Computed values

r2SCAN meta-GGA gives an In atom (bonded to 5 O; 3.57 Å from the defect) at interstitial H (charge -1; as a hydroxyl; nearest metals Zn at 2.4 Å, Zn at 2.5 Å, In at 2.7 Å, In at 2.8 Å and In at 3.0 Å) in amorphous indium-zinc oxide (2:1 In:Zn) (remark: such values missed their lab check, which had only other elements; a learned potential made the glass; metals trap two of the electrons, and in HSE06 such forms are almost never as stable as charge +1; includes a lasting rearrangement of the glass) a quadrupole coupling C_Q of ¹¹⁵In of 313 MHz and a field-gradient asymmetry η of 0.54.
GGA-PBEsol predicts that the band of the Si-O stretch of OH bonded to Si (mixed with the motion of the slab's own bonds; 4 modes per cell) at the reacting site after the step O-H* + SiMe3Cl → O-SiMe2Cl* + CH4 on hydroxylated (101) face of α-cristobalite SiO₂ with 4.9 OH nm⁻² present as single silanols (simulation cell of 1.6 nm²) (remark: not checked against measurements; the product may have lower forms) has an infrared intensity (per cell, field normal to the surface) of 69 km/mol.
GGA-PBEsol predicts that randomly placed Cl atoms on Mo sites in Mo (space group Im-3m) (N_defects/N_sites = 6.0/100) has a density of 10.1 g/cm³ and a volume change from the perfect crystal with as many sites (uncertain by 0.5 points or more) of 0.0 %.
r2SCAN meta-GGA predicts that V_As near the HfO₂/InAs(001) interface (In-terminated InAs) (8.1 Å into the InAs from interface 1, the upper cation-terminated (001) face of InAs against HfO₂, site bonded to 4 In) (remark: one site in one model; shallow levels aren't counted) has a stable charge across the gap of InAs of 1 e.
ωB97M-V/SMD//B3LYP-D4 with 12 explicit outer waters and a learned potential's vibrations predicts that the aqueous conversion of [Ge(C4H5O5)(OH)3] (trigonal bipyramidal, singlet, ligand bound by 1 alcohol O and 1 carboxyl O, protonated at carboxyl O ×2) to [Ge(C4H4O5)(OH)2(H2O)] (trigonal bipyramidal, singlet, ligand bound by 1 alcohol O and 1 carboxyl O, protonated at carboxyl O) (balanced by liquid water; ligand, in any protonation state: L-malate) (remark: not checked against measurements; unsure by about 10 kJ/mol) has a standard Gibbs energy change at 25 °C of 2.0 kJ/mol.
r2SCAN+rVV10 with HSE06 band edges gives Sn on S's site in stibnite Sb2S3 (space group Pnma) (on the 4c site with 3 Sb neighbours at a mean 2.75 Å) (remark: a further charge may be stable) a lowest stable charge of -2 e.
optB88-vdW//rev-vdW-DF2 gives the reaction SiH3CH3* → SiH2CH3* + H* on Si-terminated CoSi2(111) precovered with 1.8 PF3 per nm² (1.12 nm² cell) (remark: not checked against measurements) a reaction energy (each species adsorbed separately) of -0.55 eV.
r2SCAN meta-GGA predicts that Mgᵢ in Rh1 Si1 (space group Pnma) (remark: not checked against measurements; it pushes an atom of Si off its site) has a solution energy (against bulk Mg) of 2.81 eV.
transition-state theory with Eckart tunneling on ωB97M-V//ωB97X-D3(BJ) gives the gas-phase oxidative addition Pt(acac)2 + CH3OH → PtH(CH3O)(acac)2 (acac: acetylacetonate) (remark: this method missed its lab check on rates; may be far slower at low pressure) a log10 of the reaction probability per collision (100 °C, high-pressure limit) of -31.6, a log10 of the reaction probability per collision (200 °C, high-pressure limit) of -26.0, a log10 of the reaction probability per collision (300 °C, high-pressure limit) of -22.3 and a log10 of the reaction probability per collision (400 °C, high-pressure limit) of -19.7.
HSE06 hybrid DFT predicts that the La_Hf–Sc_Hf complex in monoclinic HfO₂ (space group P2₁/c) (charge -1, spin 1/2, about C1 symmetry, nucleus: Hf with 7 O at 2.02 to 2.30 Å, 3.82 Å from the atom with the most spin) (remark: this charge is never the stable one; the isotropic part lacks core polarization) has an isotropic ¹⁷⁷Hf hyperfine coupling a of 0.78 MHz and an axial ¹⁷⁷Hf hyperfine coupling b (A∥ = a + 2b) of 2.11 MHz.
dielectric-dependent r2SCAN hybrid on r2SCAN geometries gives Mg on Al's site at the Sb core of the 30° Shockley partial in AlSb (space group F-43m) (Burgers vector 1/6⟨112⟩, line along ⟨110⟩, glide plane (111), core structure: glide set, with its core atoms paired along the line, one defect per 17.5 Å of line) (remark: the same calculation in r2SCAN missed its lab check in Si; includes the potential of a charged line, which depends on the cell) a binding energy to the dislocation (positive if they attract, charge -1) of 0.48 eV.
r2SCAN+rVV10 predicts that a bilayer of MoSiGeN4 (N-Ge-N-Mo-N-Si-N from the bottom) on MoSiGeN4 (N-Si-N-Mo-N-Ge-N from the bottom) midway between AbBcBbA BcCaCcB and AbBcBbA CaAbAaC stacking (stacking notation starts at the bottom, capitals mark anions) (remark: not checked against measurements) has an energy relative to AbBcBbA BcCaCcB stacking of 15.27 meV per unit cell and an interlayer spacing between the facing atomic planes of 2.942 Å.
HSE06 ΔSCF on r2SCAN geometries gives an In atom (with a share of the trapped electrons; neighbours O at 2.14, 2.24, 2.25 and 2.50 Å; nearest metal Zn at 2.92 Å; 3.23 Å from the defect) at interstitial H (charge -1; as a hydroxyl; nearest metals Zn at 2.4 Å, Zn at 2.5 Å, Zn at 2.5 Å, Ga at 2.5 Å and Zn at 2.9 Å) in amorphous indium gallium zinc oxide with an atomic ratio of In:Ga:Zn = 1:1:2 (remark: not checked against measurements; a learned potential made the glass; it may ionize in a larger cell; metals trap two of the electrons, and in HSE06 such forms are almost never as stable as charge +1; without the cell's charged background, about 0.2 eV higher per unit of positive charge) a core-level In 3d binding-energy shift (relative to its element's mean in the defect-free film) of -1.40 eV.
GGA-PBEsol predicts that La_Ru in an amorphous Al₂O₃ stack between Ru(0001) electrodes (topmost electrode plane facing the oxide at interface 1, 1 O + 9 Ru ligands, Ns = 10.5×10¹³ cm⁻²) (remark: one site in one model; not checked against measurements) has a formation energy at the electrode's Fermi level (against double hcp La and hcp Ru) of -0.86 eV.
r2SCAN+rVV10 gives the ligand transfer F* + BCl3 → Cl* + BFCl2, which hands Cl to a top Sc atom (originally bonded to 5 F; already with 1 Cl in place of as many F) on ScF₃(100) (5-fold-coordinated site) (cell area 1.62 nm²) a zero-point correction to the adsorption energy before reaction of 0.05 eV.
rev-vdW-DF2 predicts that the reaction AlHF2* → AlHF* + F* on Al-terminated Ni2Al3(10-11) (remark: this method missed its lab check) has an activation barrier from the adsorbed reactant of 0.55 eV and an energy of the transition state relative to the gas-phase reactant of -1.79 eV.
HSE06 hybrid DFT gives the La_Hf–P_Si complex in Hf1 O4 Si1 (space group I4₁/amd) (charge -1, spin 1/2, about C1 symmetry, nucleus: La with 8 O at 2.31 to 2.49 Å, part of the defect, 3.84 Å from the atom with the most spin) (remark: this charge is never the stable one) a net spin on the atom (in its Voronoi cell) of 0.001 electrons.
optB88-vdW on rev-vdW-DF2 geometries gives an ordered monolayer of the sulfonic acid C6H6O3S (R-SO3H → RSO3* + ½ H2, R = phenyl) on bare Cu(100) substrate (molecules packed at 4.51 per nm², 2 to a cell) (remark: this kind of calculation missed its lab check; such changes were mostly too negative; noisy by about 0.05 eV) a change in work function on coating of -1.98 eV.
transition-state theory on r2SCAN+rVV10 with PBEsol's prefactor gives an isolated In adatom at the A step of stepped Ru(0001) (square microfacet) (remark: this method missed its lab check on barriers; the slab's magnetism may be an artefact) a rate per path of descending the step by a hop (25 °C) of 1.7e+09 s⁻¹, a rate per path of descending the step by a hop (100 °C) of 5.9e+09 s⁻¹ and a rate per path of descending the step by a hop (250 °C) of 2.5e+10 s⁻¹.
r2SCAN meta-GGA predicts that a Ga atom (with a share of the trapped electrons; neighbours O at 1.88, 1.94, 1.96 and 2.03 Å; nearest metal Ga at 2.57 Å; 4.29 Å from the defect) at interstitial H (charge -1; as a hydroxyl; nearest metals Ga at 2.4 Å, In at 2.4 Å, Ga at 2.5 Å, Zn at 2.6 Å and Ga at 2.7 Å) in amorphous In-Ga-Zn oxide (In:Ga:Zn = 1:4:1) (remark: not checked against measurements; a learned potential made the glass; metals trap two of the electrons, and in HSE06 such forms are almost never as stable as charge +1; without the cell's charged background, about 0.2 eV higher per unit of positive charge; with the core hole its sign may differ) has an initial-state Ga 1s binding-energy shift (relative to its element's mean in the defect-free film) of 0.60 eV and an initial-state Ga 1s binding-energy shift (relative to the same atom without the defect) of 0.34 eV.
ωB97M-V/C-PCM//B3LYP-D4 gives the Si-O bond-breaking reaction in wet etching of As-doped oxide (modeled as a Si(OH)₃-OAs(OH)₂ cluster) by aqueous H₂F₃⁻ (3 additional explicit water molecules, 1 M etchant, associative mechanism) (remark: this method missed its lab check; the change with temperature is unreliable) a log10 of the Eyring rate per bond in s⁻¹ (80 °C, 1 mol/L of etchant) of 3.7.
HSE06 (partly with r2SCAN force constants) + T-matrix and Boltzmann transport gives Cd_In in bixbyite In₂O₃ (In site with C2 symmetry, charge state -1, free-carrier scattering neglected, defect concentration 1 × 10²⁰ cm⁻³) (remark: the same calculation in r2SCAN missed its lab check on dopants that give free carriers) a lattice thermal conductivity at 300 K (with only the defect's mass change) of 12.8 W/(m K).
ωB97X-D3(BJ) gives the gas-phase oxygen transfer WCp2 + N2O → WOCp2 + N2 a Hirshfeld charge on the W in the first reactant of 0.20 e, a N-O distance (reacting bond in the second reactant) of 1.18 Å, a N-O Mayer bond order (reacting bond in the second reactant) of 1.74 and a Hirshfeld charge on the N at the reaction site in the second reactant of 0.22 e.
r2SCAN with semicore states predicts that an O atom (bonded to 2 In and 1 Zn at 1.97 to 2.12 Å) in amorphous indium gallium zinc oxide with an atomic ratio of In:Ga:Zn = 1:2:1 (quenched structure 7, no defects) (remark: such values missed their lab check; a learned potential made the glass) has a quadrupole coupling C_Q of ¹⁷O of -3.75 MHz.